At the r²SCAN level, an O atom (bonded to 2 In and 2 Zn; 3.58 Å from the defect) at interstitial H (charge +1; as a hydroxyl; nearest metals In at 2.5 Å, In at 2.7 Å, In at 2.7 Å, Zn at 2.7 Å and Ga at 2.7 Å) in amorphous InGaZnO$_{4}$ cooled from the melt at 3 K/ps (remark: such values missed their lab check; a learned potential made the glass; the sign means little, as η is near 1) shows an electric quadrupole coupling constant C_Q of the O-17 nucleus of 1.87 MHz and an EFG asymmetry parameter η of 0.97.